{"formula": "triclinic GeO7ScSiY", "sg": "P1, No. 1", "xc": "optB86b-vdW", "remark": "doubtful: it includes the strain energy of another functional's geometry", "enthalpy of formation [eV atom⁻¹]": -3.07}
{"formula": "tetragonal TaO2 (tantalum(IV) oxide)", "sg": "I41/amd, No. 141", "case": "(110) slab, 5.7 Å slab", "xc": "MACE-MPA-0 (machine-learned potential)", "surface energy [J/m2]": 1.48}